First-principles data

Compound & Space group & Case & Method & Remark & Result \\
\hline
Si & - & Li_{i}-Au_{Si} pair, charge state 0, S = 1, approximately C_3v symmetry & r2SCAN on HSE06 geometries & the ground state is unsure & spin population summed over all Au atoms 0.33 electrons; spin population summed over all Li atoms 0.03 electrons; spin population summed over all Si atoms 1.64 electrons \\
rutile TiO2 & P42/mnm & Pd on Ti's site, charge -1, spin 1/2, about D2h symmetry, nucleus: Pd with 6 O at 2.02 to 2.11 Å, part of the defect and with the most spin & PBEsol on HSE06 geometries & transition-metal guests' couplings missed their lab check; the orbital term is left out, and may be large & Pd-105 anisotropic hf coupling b (A_parallel = a_iso + 2b) -29.6 MHz \\
Si(001)-2×1 surface terminated by a top layer of Ge, otherwise free of adsorbates & - & reaction AsH* → As* + H* (decomposition of an adsorbed fragment; the group's H moves to a surface Ge atom that is two bonds from its site) bridging the two atoms of one dimer (Ge and Ge), 2.36 nm² surface cell & r2SCAN+rVV10 & not checked against measurements; the path was followed in a higher electronic state & ΔE 0.26 eV \\
β-Ga2O3 & C2/m & Va_{Ga}-Zr_{Ga} pair, on Ga bonded to 4 O at 1.84 Å on average and Ga bonded to 4 O at 1.84 Å on average, magnetization 2 μB per cell at charge 0 and 1 μB per cell at charge -1 & DD-r2SCAN & it has rearranged away from the named sites; one charge is never the lowest (negative U); the host also self-traps holes; such values missed their lab check & vertical emission energy for radiative hole capture at charge state -1 1.36 eV; vertical photoionization energy for hole emission from charge state 0 4.14 eV \\
Cl elimination from adsorbed SiH3Cl to adsorbed SiH3 on Si-terminated IrSi(011) (lattice axes b < a < c) carrying 7.6 preadsorbed Si/nm² & - & 1.57 nm² surface supercell & rev-vdW-DF2 & this method missed its lab check on clean surfaces' barriers; the surface itself rearranges & reverse activation barrier from the separately adsorbed products 1.45 eV \\
hydroxyl-covered monoclinic HfO2(001) with 7.6 bridged OH groups per nm² & - & band of the Mo-Cl stretch of Cl bonded to Mo (one mode per cell) at the reacting site before the step O-H* + O-MoO2Cl* → (O)2MoO2* + HCl (earlier: MoO2Cl2 binds at O-H and loses Cl as HCl), 1.1 nm² supercell & PBEsol & - & mean internuclear distance r of the bonds taking part in the stretch 2.367 Å \\
m-ZrO2(-111) fluorinated to 18.0 F per nm² & - & reaction Zr(HCOO)4* → Zr vacancy + Zr(HCOO)4(g) at a top Zr atom (originally bonded to 6 F; already out on the surface, 6.4 Å from its lattice site), on a reconstructed surface, cell area 1.33 nm² & r2SCAN+rVV10 & not checked against measurements; the last uptake includes an O atom's return to its site; the surface has many rebuilt forms, and lower ones may exist; the surface is metastable, as it has a lower form & energy required for desorption of the etch product 4.15 eV \\
reaction Ru(CO)5(g) + 3/2 AlH(CH3)2(g) → RuAl(s) + 1/2 Al(CH3)3(g) + 5 CO(g) + 3/2 CH4(g) & - & - & optB88-vdW//rev-vdW-DF2 & this method missed its lab check, putting depositions too far uphill & electronic energy of reaction 0.52 eV; Gibbs free energy of reaction at 200 °C and 1 bar partial pressure of each gas -2.21 eV; Gibbs free energy of reaction at 300 °C and 1 bar partial pressure of each gas -2.76 eV; Gibbs free energy of reaction at 400 °C and 1 bar partial pressure of each gas -3.30 eV \\
amorphous In-Ga-Zn oxide (In:Ga:Zn = 5:1:3) & - & O atom (bonded to 2 In and 2 Zn; 2.53 Å from the defect) at interstitial H (charge -1; as H on metal; nearest metals Zn at 1.7 Å, In at 1.9 Å, Zn at 2.5 Å, Ga at 2.9 Å and In at 3.2 Å) & r²SCAN & not checked against measurements; a learned potential made the glass; usually not the lowest form at this charge; without the cell's charged background, about 0.2 eV higher per unit of positive charge; with the core hole its sign may differ & initial-state oxygen 1s core-electron binding energy minus its mean value in the film without defects -0.12 eV; initial-state O 1s core-level binding energy shift relative to the same atom in the defect-free structure -0.36 eV \\
gaseous MoCl4Br & - & name: bromotetrachloromolybdenum & ωB97M-V//ωB97X-D3(BJ) & not checked against measurements; unsure, as CCSD(T) disagrees & VIE 9.46 eV \\
reaction NiCp(NO)* → Ni(Cp)* + NO* on Al/Ni-terminated NiAl(110) precovered with 4.3 C2H5 per nm² & - & 0.94 nm² surface supercell & r2SCAN+rVV10//rev-vdW-DF2 & the same calculation in rev-vdW-DF2 missed its lab check on clean surfaces' barriers; the layer rearranges into a higher form than its reference, and a lower one may exist; the barrier may be too high, as the path starts above the reactants' lowest state & energy barrier for the surface reaction from the adsorbed initial state 0.94 eV \\
hexagonal Re & P63/mmc & Pd_{Re} defect & optB86b-vdW on r2SCAN geometries & not checked against measurements & dissolution energy of Pd, referenced to bulk Pd 0.08 eV \\